Computed values

alpha-germanium(II) telluride, interstitial Al atom
functional: r2SCAN+rVV10
remark: this charge state isn't settled
r_min(Al–Te), charge state q = +3: 2.68 angstrom
r_min(Al–Ge), charge state q = +1: 2.44 angstrom